At the r²SCAN level, NbNi8RhAl2 [P4/mmm, #123] shows a mean Bader basin volume (Nb) of 11.7 Å³, a mean Bader basin volume (Ni) of 12.7 Å³, a mean Bader basin volume (Rh) of 15.3 Å³ and a mean Bader basin volume (Al) of 5.3 Å³.
According to r²SCAN, SrGa3(BO3)4 [R32, #155] has a mean Bader basin volume (Sr) of 15.4 Å³, a mean Bader basin volume (Ga) of 6.9 Å³, a mean Bader basin volume (B) of 1.5 Å³ and a mean Bader basin volume (O) of 13.1 Å³.
According to r²SCAN, YCu2Zn4 [I4/mmm, #139] has a mean Bader basin volume (Y) of 15.1 Å³, a mean Bader basin volume (Cu) of 14.2 Å³ and a mean Bader basin volume (Zn) of 15.6 Å³.
According to r2SCAN+rVV10, SrTeS2 [C2/c, #15] has a mean Bader basin volume (Sr) of 18.8 Å³, a mean Bader basin volume (Te) of 34.1 Å³ and a mean Bader basin volume (S) of 29.7 Å³.